First-principles data

Task: estimate the r2SCAN on r2SCAN+rVV10 geometries result for a freestanding Hf$_{0.5}$Zr$_{0.5}$O$_{2}$ membrane with (001) faces and 6 cation layers, derived from the polar oIII polymorph (Pca2_1) (polar axis c, Hf and Zr in alternate planes, 1×2 cell, with 2 × (OH⁻ added on the positive face and H⁺ added on the negative face), doped with 1 La for Hf and 1 F for O per 53 Å² cell, dopants in the outermost cation layer at the polarization's positive face) (remark: the same calculation in r2SCAN+rVV10 missed its lab check; includes a lasting rearrangement of the host with the dopants in the middle; includes a rearrangement of a face with the dopants in the middle).
Answer: E$_{seg}$ vs. slab center (negative favors segregation) -1.534 eV per La

Q: What does LDA on r2SCAN+rVV10 geometries give for a free-standing (01-12) film of 8 cation layers cut from α (corundum, R-3c) Al2O3 (indexed on a 4.8 × 4.8 × 13.0 Å cell, 2×2 cell, bare, doped with 1 La for Al per 97 Å² cell, dopants in the second cation layer) (remark: the same calculation in r2SCAN+rVV10 missed its lab check)?
A: The E$_{seg}$ vs. slab center (negative favors segregation) is -1.009 eV per La.